Simulation summary

DFT-r2SCAN run on Ca2YCu3O6 (calcium yttrium copper oxide) [C2/m] finished: width of the clear window above the lowest plasmon = 0.19 eV, width of the hyperbolic range of photon energy = 1.59 eV, chroma C* = 14, lightness L* = 42, redness a* = 14, yellowness b* = -3
DFT-r2SCAN run on Dy2CdGe2 (dysprosium cadmium germanide) [P4/mbm] finished: resistivity at 300 K of a square wire 8 nm wide in r2SCAN = 48.9 μΩ cm